Calculated properties

r2SCAN + transition-state theory with a kT/h prefactor predicts that a regular Si-Si bond near the SiO2/Si(001) interface (model 2) (1.9 Å into the Si from interface 1, total charge 0, reaction: Si-Si + H2O → Si-OH + H-Si) (remark: one path at one site in one model; not checked against measurements) has a log10 of the forward rate constant (s⁻¹) from the ZPE-corrected barrier at 125 °C of -7.1, a log10 of the forward rate constant (s⁻¹) from the ZPE-corrected barrier at 400 °C of 1.3, a decadic logarithm of the ZPVE-corrected rate constant of the reverse reaction in s⁻¹ at 125 °C of -14.0 and a decadic logarithm of the ZPVE-corrected rate constant of the reverse reaction in s⁻¹ at 400 °C of -2.8. HISS + transition-state theory with a kT/h prefactor gives intact Al–O bond near the amorphous Al2O3/amorphous In3GaZn2O8 interface (2.8 Å into the amorphous Al2O3 from interface 2, total charge 0, reaction: Al-O + H2O → Al-OH + H-O) (remark: one path at one site in one model; the bonds that change differ from those named; may include a change elsewhere in the stack; not checked against measurements) a log10 of the forward rate constant (s⁻¹) from the ZPE-corrected barrier at 125 °C of 8.8 and a log10 of the forward rate constant (s⁻¹) from the ZPE-corrected barrier at 400 °C of 10.7. r2SCAN+rVV10 + transition-state theory with a kT/h prefactor predicts that V_O near the a-HfO2/a-In2O3 interface (0.6 Å into the amorphous In2O3 from interface 1, total charge 0, reaction: the O vacancy + H2 → 2 H on its cations) (remark: one path at one site in one model; not checked against measurements) has a log10 of the forward rate constant (s⁻¹) from the ZPE-corrected barrier at 125 °C of 0.6, a log10 of the forward rate constant (s⁻¹) from the ZPE-corrected barrier at 400 °C of 5.9, a decadic logarithm of the ZPVE-corrected rate constant of the reverse reaction in s⁻¹ at 125 °C of 1.0 and a decadic logarithm of the ZPVE-corrected rate constant of the reverse reaction in s⁻¹ at 400 °C of 6.1. HISS + transition-state theory with a kT/h prefactor predicts that an O dangling bond (backed by one Si) near the interface of SiO2 on the polar faces of 4H-SiC (3.3 Å into the amorphous SiO2 from interface 1, the Si face, (0001), of 4H-SiC against SiO2, total charge 0, reaction: O-H → bare O + H in a nearby bond) (remark: one path at one site in one model; the bonds that change differ from those named; not checked against measurements) has a log10 of the forward rate constant (s⁻¹) from the ZPE-corrected barrier at 125 °C of -23.8, a log10 of the forward rate constant (s⁻¹) from the ZPE-corrected barrier at 400 °C of -8.6, a decadic logarithm of the ZPVE-corrected rate constant of the reverse reaction in s⁻¹ at 125 °C of 0.3 and a decadic logarithm of the ZPVE-corrected rate constant of the reverse reaction in s⁻¹ at 400 °C of 5.7. r2SCAN+rVV10 + transition-state theory with a kT/h prefactor predicts that intact In–O bond near the amorphous Al2O3/amorphous InGaZnO4 interface (2.0 Å into the amorphous InGaZnO4 from interface 1, total charge 0, reaction: In-O + H2O → In-OH + H-O) (remark: one path at one site in one model; the bonds that change differ from those named; not checked against measurements) has a log10 of the forward rate constant (s⁻¹) from the ZPE-corrected barrier at 125 °C of 9.7, a log10 of the forward rate constant (s⁻¹) from the ZPE-corrected barrier at 400 °C of 11.2, a decadic logarithm of the ZPVE-corrected rate constant of the reverse reaction in s⁻¹ at 125 °C of 7.8 and a decadic logarithm of the ZPVE-corrected rate constant of the reverse reaction in s⁻¹ at 400 °C of 10.1. HISS + transition-state theory with a kT/h prefactor predicts that a Si dangling bond (backed by one Ge, one O and one Si) near the interface of HfO2/SiO2 on Si0.5Ge0.5(001) strained to Si (0.7 Å into the Si0.5Ge0.5 from interface 1, the upper (001) face of Si0.5Ge0.5 against SiO2, total charge 0, reaction: Si• + H2 → Si-H + H) (remark: one path at one site in one model; the released atom ends up bonded, not free; the same calculation in HSE06 missed its lab check) has a log10 of the forward rate constant (s⁻¹) from the ZPE-corrected barrier at 125 °C of 0.8, a log10 of the forward rate constant (s⁻¹) from the ZPE-corrected barrier at 400 °C of 6.0, a decadic logarithm of the ZPVE-corrected rate constant of the reverse reaction in s⁻¹ at 125 °C of 3.6 and a decadic logarithm of the ZPVE-corrected rate constant of the reverse reaction in s⁻¹ at 400 °C of 7.6. HISS + transition-state theory with a kT/h prefactor predicts that a regular O atom near the interface of amorphous SiO2 on amorphous InGaZnO4 (model 2) (3.2 Å into the amorphous InGaZnO4 from interface 1, total charge +1, reaction: O-H → H on another O, sought towards the channel's middle) (remark: one path at one site in one model; not checked against measurements) has a log10 of the forward rate constant (s⁻¹) from the ZPE-corrected barrier at 125 °C of 8.8, a log10 of the forward rate constant (s⁻¹) from the ZPE-corrected barrier at 400 °C of 10.7, a decadic logarithm of the ZPVE-corrected rate constant of the reverse reaction in s⁻¹ at 125 °C of -0.1 and a decadic logarithm of the ZPVE-corrected rate constant of the reverse reaction in s⁻¹ at 400 °C of 5.4. HSE06 + transition-state theory with a kT/h prefactor gives an O vacancy near an interface of the HfO2/SiO2/Si(001) stack (0.4 Å into the amorphous SiO2 from interface 3, the second interface of SiO2 with HfO2, total charge +1, reaction: H in the O vacancy → the vacancy + H on a nearby anion) (remark: one path at one site in one model; not checked against measurements) a log10 of the forward rate constant (s⁻¹) from the ZPE-corrected barrier at 125 °C of -11.4, a log10 of the forward rate constant (s⁻¹) from the ZPE-corrected barrier at 400 °C of -1.3, a decadic logarithm of the ZPVE-corrected rate constant of the reverse reaction in s⁻¹ at 125 °C of 2.6 and a decadic logarithm of the ZPVE-corrected rate constant of the reverse reaction in s⁻¹ at 400 °C of 7.0. r2SCAN + transition-state theory with a kT/h prefactor gives a regular Si-N bond near the interface of Si3N4 on the polar faces of GaN (1.1 Å into the amorphous Si3N4 from interface 2, the N face, (000-1), of GaN against Si3N4, total charge 0, reaction: Si-N + HF → Si-F + H-N) (remark: one path at one site in one model; the bonds that change differ from those named; may include a change elsewhere in the stack; not checked against measurements) a log10 of the forward rate constant (s⁻¹) from the ZPE-corrected barrier at 125 °C of -24.4, a log10 of the forward rate constant (s⁻¹) from the ZPE-corrected barrier at 400 °C of -8.9, a decadic logarithm of the ZPVE-corrected rate constant of the reverse reaction in s⁻¹ at 125 °C of -27.9 and a decadic logarithm of the ZPVE-corrected rate constant of the reverse reaction in s⁻¹ at 400 °C of -11.0. RPBE + transition-state theory with a kT/h prefactor predicts that a Si dangling bond (backed by two Si and one Ge, a model of the Pb1 centre) near the interface of SiO2 layer on Si0.75Ge0.25(001) strained to match silicon in-plane (1.0 Å into the Si0.75Ge0.25 from interface 1, total charge 0, reaction: Si-H + H′2 → Si-H′ + HH′) (remark: one path at one site in one model; the same calculation in HSE06 missed its lab check) has a log10 of the forward rate constant (s⁻¹) from the ZPE-corrected barrier at 125 °C of -17.6, a log10 of the forward rate constant (s⁻¹) from the ZPE-corrected barrier at 400 °C of -4.9, a decadic logarithm of the ZPVE-corrected rate constant of the reverse reaction in s⁻¹ at 125 °C of -21.7 and a decadic logarithm of the ZPVE-corrected rate constant of the reverse reaction in s⁻¹ at 400 °C of -7.3. r2SCAN + transition-state theory with a kT/h prefactor gives a regular Si-O bond near the interface of SiO2 on the polar faces of Al0.25Ga0.75N (1.6 Å into the amorphous SiO2 from interface 1, the metal face, (0001), of Al0.25Ga0.75N against SiO2, total charge 0, reaction: Si-O + H2 → Si-H + H-O) (remark: one path at one site in one model; may include a change elsewhere in the stack; not checked against measurements) a log10 of the forward rate constant (s⁻¹) from the ZPE-corrected barrier at 125 °C of -3.7, a log10 of the forward rate constant (s⁻¹) from the ZPE-corrected barrier at 400 °C of 3.3, a decadic logarithm of the ZPVE-corrected rate constant of the reverse reaction in s⁻¹ at 125 °C of -5.5 and a decadic logarithm of the ZPVE-corrected rate constant of the reverse reaction in s⁻¹ at 400 °C of 2.3. r2SCAN + transition-state theory with a kT/h prefactor gives V_O near the a-Al2O3/a-InGa3Zn2O8 interface (1.9 Å into the amorphous Al2O3 from interface 2, total charge +2, reaction: H in the O vacancy + H on a nearby anion → the vacancy + H2) (remark: one path at one site in one model; not checked against measurements) a log10 of the forward rate constant (s⁻¹) from the ZPE-corrected barrier at 125 °C of 0.8, a log10 of the forward rate constant (s⁻¹) from the ZPE-corrected barrier at 400 °C of 6.0, a decadic logarithm of the ZPVE-corrected rate constant of the reverse reaction in s⁻¹ at 125 °C of 5.0 and a decadic logarithm of the ZPVE-corrected rate constant of the reverse reaction in s⁻¹ at 400 °C of 8.5. LC-ωPBE + transition-state theory with a kT/h prefactor gives a Ge dangling bond backed by two Si and one Ge near the interface of SiO2 on relaxed Si0.5Ge0.5(001) (0.9 Å into the Si0.5Ge0.5 from interface 1, total charge 0, reaction: Ge• + HF → Ge-F + H) (remark: one path at one site in one model; the released atom ends up bonded, not free; not checked against measurements) a log10 of the forward rate constant (s⁻¹) from the ZPE-corrected barrier at 125 °C of -4.9 and a log10 of the forward rate constant (s⁻¹) from the ZPE-corrected barrier at 400 °C of 2.6. r2SCAN + transition-state theory with a kT/h prefactor predicts that V_O near the a-HfO2/a-In3GaZn2O8 interface (1.2 Å into the amorphous In3GaZn2O8 from interface 1, total charge 0, reaction: the O vacancy + H2 → 2 H on its cations) (remark: one path at one site in one model; not checked against measurements) has a log10 of the forward rate constant (s⁻¹) from the ZPE-corrected barrier at 125 °C of -1.4, a log10 of the forward rate constant (s⁻¹) from the ZPE-corrected barrier at 400 °C of 4.7, a decadic logarithm of the ZPVE-corrected rate constant of the reverse reaction in s⁻¹ at 125 °C of -6.9 and a decadic logarithm of the ZPVE-corrected rate constant of the reverse reaction in s⁻¹ at 400 °C of 1.4. HSE06 + transition-state theory with a kT/h prefactor gives an O vacancy near the interface of amorphous Al2O3 on amorphous InGaZn4O7 (0.2 Å into the amorphous InGaZn4O7 from interface 2, total charge +1, reaction: H in the O vacancy → the vacancy + H on a nearby anion) (remark: one path at one site in one model; may include a change elsewhere in the stack; not checked against measurements) a log10 of the forward rate constant (s⁻¹) from the ZPE-corrected barrier at 125 °C of -6.3 and a log10 of the forward rate constant (s⁻¹) from the ZPE-corrected barrier at 400 °C of 1.8. r2SCAN + transition-state theory with a kT/h prefactor predicts that a near-interface O vacancy at Al2O3 on cation-terminated In0.5Ga0.5As(001) (2.0 Å into the amorphous Al2O3 from interface 1, the upper cation-terminated (001) face of In0.5Ga0.5As against Al2O3, total charge +1, reaction: H in the O vacancy → the vacancy + H on a nearby anion) (remark: one path at one site in one model; the reactants have a lower arrangement; not checked against measurements) has a log10 of the forward rate constant (s⁻¹) from the ZPE-corrected barrier at 125 °C of 5.0 and a log10 of the forward rate constant (s⁻¹) from the ZPE-corrected barrier at 400 °C of 8.4. r2SCAN + transition-state theory with a kT/h prefactor gives a regular In–O bond near the amorphous Al2O3/bixbyite In2O3(001) heterojunction (0.3 Å into the amorphous Al2O3 from interface 1, total charge 0, reaction: In-O + H2 → In-H + H-O) (remark: one path at one site in one model; the bonds that change differ from those named; not checked against measurements) a log10 of the forward rate constant (s⁻¹) from the ZPE-corrected barrier at 125 °C of 10.7 and a log10 of the forward rate constant (s⁻¹) from the ZPE-corrected barrier at 400 °C of 11.8. LC-ωPBE + transition-state theory with a kT/h prefactor predicts that a Si dangling bond (backed by two Si and one O) near the interface of Al2O3 on Si(001) (0.6 Å into the Si from interface 1, the upper (001) face of Si against Al2O3, total charge 0, reaction: Si• + H2 → Si-H + H) (remark: one path at one site in one model; the released atom ends up bonded, not free; may include a change elsewhere in the stack; the same calculation in HSE06 missed its lab check) has a log10 of the forward rate constant (s⁻¹) from the ZPE-corrected barrier at 125 °C of 3.4 and a log10 of the forward rate constant (s⁻¹) from the ZPE-corrected barrier at 400 °C of 7.5. r2SCAN + transition-state theory with a kT/h prefactor gives a Ge dangling bond (backed by three Ge) near the interface of GeO2 on Ge(001) (1.5 Å into the Ge from interface 2, total charge +1, reaction: Ge-H → bare Ge + H in a nearby bond) (remark: one path at one site in one model; more than one step, with one saddle converged; a carrier stays in the bands, so the reacting atoms have another charge; not checked against measurements) a log10 of the forward rate constant (s⁻¹) from the ZPE-corrected barrier at 125 °C of -7.2 and a log10 of the forward rate constant (s⁻¹) from the ZPE-corrected barrier at 400 °C of 1.2. r2SCAN + transition-state theory with a kT/h prefactor predicts that intact Hf–O bond near the amorphous HfO2/amorphous InGa3Zn2O8 interface (3.0 Å into the amorphous HfO2 from interface 1, total charge 0, reaction: Hf-O + H2 → Hf-H + H-O) (remark: one path at one site in one model; the reactants have a lower arrangement; not checked against measurements) has a log10 of the forward rate constant (s⁻¹) from the ZPE-corrected barrier at 125 °C of 8.6 and a log10 of the forward rate constant (s⁻¹) from the ZPE-corrected barrier at 400 °C of 10.6. HISS + transition-state theory with a kT/h prefactor predicts that the Si dangling bond with one Ge, one O and one Si neighbour near the interface of HfO2/SiO2 on (001)-oriented Si0.75Ge0.25 strained to Si (0.6 Å into the Si0.75Ge0.25 from interface 1, the upper (001) face of Si0.75Ge0.25 against SiO2, total charge 0, reaction: Si• + H2 → Si-H + H) (remark: one path at one site in one model; the released atom ends up bonded, not free; the same calculation in HSE06 missed its lab check) has a log10 of the forward rate constant (s⁻¹) from the ZPE-corrected barrier at 125 °C of 1.2, a log10 of the forward rate constant (s⁻¹) from the ZPE-corrected barrier at 400 °C of 6.2, a decadic logarithm of the ZPVE-corrected rate constant of the reverse reaction in s⁻¹ at 125 °C of 2.0 and a decadic logarithm of the ZPVE-corrected rate constant of the reverse reaction in s⁻¹ at 400 °C of 6.7. r2SCAN + transition-state theory with a kT/h prefactor predicts that near-interface N vacancy in Si2N2O/Si(001) (1.4 Å into the amorphous Si2N2O from interface 1, total charge +1, reaction: among the atoms of the N vacancy + H2, a step that breaks N-Si, Si-Si and H-H and forms Si-H and Si-H) (remark: one path at one site in one model; a more direct path may be much lower; not checked against measurements) has a log10 of the forward rate constant (s⁻¹) from the ZPE-corrected barrier at 125 °C of 1.3, a log10 of the forward rate constant (s⁻¹) from the ZPE-corrected barrier at 400 °C of 6.3, a decadic logarithm of the ZPVE-corrected rate constant of the reverse reaction in s⁻¹ at 125 °C of -1.2 and a decadic logarithm of the ZPVE-corrected rate constant of the reverse reaction in s⁻¹ at 400 °C of 4.8.